Computed values

cubic Mn4P6ON12 (I-43m, No. 217); r²SCAN; bulk modulus B_0: 158 GPa
orthorhombic Al8Rh2Cr (Immm, No. 71); r²SCAN; bulk modulus B_0: 129 GPa
orthorhombic Au3CaBa (Cmcm, No. 63); r²SCAN; bulk modulus B_0: 52 GPa
triclinic GaBa (P-1, No. 2); r²SCAN; bulk modulus B_0: 26 GPa
orthorhombic SnZnSbAs (I212121, No. 24); r2SCAN+rVV10; bulk modulus B_0: 56 GPa
orthorhombic VTiLa2N5 (Cmc21, No. 36); r²SCAN; bulk modulus B_0: 142 GPa
orthorhombic Mo2WSi6 (C222, No. 21); r²SCAN; bulk modulus B_0: 228 GPa
hexagonal PtPdLa2P2 (P-6m2, No. 187); r²SCAN; bulk modulus B_0: 116 GPa
tetragonal AgCuHf4 (P4/mmm, No. 123); r²SCAN; bulk modulus B_0: 122 GPa
monoclinic SmRb3P2S8 (P21, No. 4); r2SCAN+rVV10; bulk modulus B_0: 22 GPa
tetragonal La5Ge2Bi (I4/mcm, No. 140); r²SCAN; bulk modulus B_0: 48 GPa
triclinic ZnKB3O6 (P-1, No. 2); r²SCAN; bulk modulus B_0: 47 GPa
tetragonal IrCaSi (P4/nmm, No. 129); r²SCAN; bulk modulus B_0: 81 GPa
rhombohedral Al3CoY2 (R-3m, No. 166); r²SCAN; bulk modulus B_0: 86 GPa
tetragonal InAg4La5 (P4/mmm, No. 123); r²SCAN; bulk modulus B_0: 54 GPa
trigonal MnTi3C2As2 (P3m1, No. 156); r²SCAN; bulk modulus B_0: 168 GPa